Computed values

Formula & System & Method & Remark & Infrared intensity (per cell, field normal to the surface) [km/mol] \\
\hline
α-cristobalite SiO2(101) with 4.9 single silanols per nm² & band of the C-C stretch of CH3 bonded to C (mixed with the C-C stretch of CH2 bonded to C and Si; one mode per cell) at the reacting site after the step O-H* + Si(nPr)Cl3 → O-Si(nPr)Cl2* + HCl, 1.6 nm² cell & PBEsol & not checked against measurements; the product may have lower forms & 0.7 \\